Calculated properties

## a-Si₃N₄ slab carrying 4.3 F and 4.3 NH per nm² of surface, etch step (*N)2(*NH)SiF + H2O(g) → (*N)2SiF(OH)···*NH2 (H2O adding across the Si-N back bond (to *NH)), reacting Si with initial Si–F 1.59 Å and Si–N 1.69, 1.80 and 1.84 Å, 1.16 nm² supercell
RPBE//r²SCAN+rVV10 results
remark: not checked against measurements; one patch of a glass that a learned potential made; one site of one small amorphous model; the surface is metastable, as it has a lower form
energy change on adsorption of the intact reactant (negative if bound): -0.19 eV